DFT results

HfNi₆Ge₆ in P6/mmm, #191, (101̄1) surface plane, thickness t = 7.6 Å | BEEF-vdW | work function: 4.82 eV
Ag₃Cu₄ in Cm, #8, (010) surface plane, thickness t = 5.5 Å | HSE06 | density of states within about 0.2 eV of the Fermi level: 0.321 states/eV per atom
LaBi₃ in I4/mmm, #139 | SevenNet-l3i5 (machine-learned potential) | volume: 31.8 Å³/atom
TiPd5Si in P4/mmm, neutral Ti-on-Pd antisite (12-fold site), 28-atom cell | HSE06 | density of states within about 0.4 eV of the Fermi level: 0.318 states/eV per atom
In₅Ga₂P₆As in R3m, #160, neutral antisite As on the Ga sublattice (next to 1 As and 3 P), 42-atom host supercell, chemical potentials taken from the elemental phases | LDA (remark: doubtful: it includes the strain energy of another functional's geometry) | formation energy: 1.79 eV
V₂CrMn in P4/mmm, #123, Mn-site Mo, 1 out of 8 | r²SCAN+rVV10 | density of states within about 0.4 eV of the Fermi level: 0.643 states/eV per atom
Sc4AsSe4 in I4/m | PET-OMAD-S (machine-learned potential) | formation energy: -1.62 eV/atom
Ag₄TeO₄S in P2₁3, #198, Ag-site Au (6-fold site), 1 out of 16 | PBE0 | calculated widest gap near the Fermi level: 2.576 eV | calculated gap between filled and empty levels: 2.576 eV
Ni₅Si in P6̄2m, #189 | SevenNet-0 (machine-learned potential) | lowest optical phonon at the zone centre (negative if imaginary): 124.8 cm⁻¹
Zr₃Ti₃GaSb₂ in P6̄2m, #189 | r2SCAN | lattice constant a: 7.253 Å | lattice constant c: 3.935 Å
TiIr₂Ga in I4/mmm, #139 | SOGGA | volume: 14.0 Å³/atom
Ag₂MnAlS₄ in I4̄, #82, neutral Ag-site vacancy (site 2 of 2), 32-atom host supercell, chemical potentials taken from the elemental phases | HSE06 (remark: doubtful: it includes the strain energy of another functional's geometry) | formation energy: 1.80 eV
Y₄RuCu₃ in P4/mmm, #123, (110) surface plane, thickness t = 7.2 Å | PBEsol | surface energy: 1.31 J/m2
SrHfP₂ in R3m, #160, neutral Sr-site vacancy, 28-atom host supercell, chemical potentials taken from the elemental phases | MACE-MPA-0 (machine-learned potential) | formation energy: 2.80 eV
Ag₃Cu₂ in R3̄m, #166, Ag-site Pt (next to 12 Ag), 1 out of 21 | SG4 | substitution energy: -0.08 eV
Ir8Cu in I4/mmm | HSE06 | calculated band gap: 0.00 eV
Rh₅AuIn₄ in P4/mmm, #123, neutral antisite Rh on the Au sublattice, 40-atom host supercell, chemical potentials taken from the elemental phases | r2SCAN | formation energy: 0.86 eV
CsAgRuBr₅Cl in P1, #1 | TASK | net magnetic moment: 0.22 μB/atom
Ti₅In₄Al in P4/mmm, #123, (101) surface plane, thickness t = 11.6 Å | PET-OMAD-S (machine-learned potential) | surface energy: 1.69 J/m2
AsSBr in P21/m | HSE06+D3 | volume: 26.2 Å³/atom
RhAg₂F₈ in C2/m, #12, (100) surface plane, thickness t = 14.5 Å | PBEsol | surface energy: 0.22 J/m2
Al₆C₃N₂ in R3̄m, #166, Al-site As (next to 3 C), 1 out of 18 | TM (remark: doubtful: the moment doesn't fit the electron count, so bands are partly filled on this k-mesh) | calculated widest gap near the Fermi level: 1.668 eV | calculated gap between filled and empty levels: 0.000 eV
Sr₂HgAsSb in Cmc2₁, #36, (100) surface plane, thickness t = 9.2 Å | sX-LDA | calculated band gap: 1.30 eV
TiRuRhAl in F4̄3m, #216, (110) surface plane, thickness t = 4.3 Å | HSE06 | density of states within about 0.2 eV of the Fermi level: 0.437 states/eV per atom
CdZn₃Se₂Te₂ in Cm, #8, (010) surface plane, thickness t = 4.2 Å | r2SCAN | surface energy: 0.25 J/m2
SrCuMnSe₃ in P2₁/m, #11 | HSE06 | net magnetic moment: 0.67 μB/atom
Ta2NbWC3 in R3m, neutral Ta-on-W antisite, 28-atom cell, from the pure elements | HSE06 (remark: doubtful: it includes the strain energy of another functional's geometry) | formation energy: -1.35 eV
CaMg2S3 in Immm, (010) surface, 5.4 Å film | HSE06 | mean distance to the nearest neighbour: 2.590 Å | distance between the film's outermost nuclei: 2.934 Å | shortest distance between two atoms: 2.536 Å
Sr₂SnO₂S₂ in C2/m, #12 | HSE06 | calculated smallest direct gap: 3.719 eV
Ba3Ni2O6 in I4/mmm, Cd substituting for Ni, 1 in 8 | r2SCAN | lattice constant a: 3.964 Å | lattice constant c: 21.50 Å | mean distance from the doped site to its 5 nearest neighbours: 2.219 Å | change in volume per atom: 2.904 %
BaSnBi2 in Cmcm, (001) surface, 9.0 Å film | HSE06 | density of states within about 0.2 eV of the Fermi level: 0.266 states/eV per atom
KLaSSe in R3m, #160, (112̄0) surface plane, thickness t = 6.5 Å | r2SCAN | calculated smallest direct gap: 2.147 eV